HSE06 gives the Be-Mg pair (Be_B–Mg_B) in boron nitride [F-43m, cubic] (charge -1, spin 1/2, about Cs symmetry, nucleus: Be with 4 N at 1.64 to 1.67 Å, part of the defect, 1.64 Å from the atom with the most spin) a smallest in absolute value of the three ⁹Be principal hyperfine couplings of 3.08 MHz, a principal hyperfine value of Be-9, middle in magnitude of 5.26 MHz and a largest-magnitude principal ⁹Be hyperfine value of 6.91 MHz.